First-principles data

* tantalum niobium carbide Ta₄Nb₁₂C₁₅ (space group #156): DFT-r2SCAN computed band-gap energy 0.00 eV
* yttrium indium nitride YInN₂ (space group #156): DFT-HSE06 computed band-gap energy 1.92 eV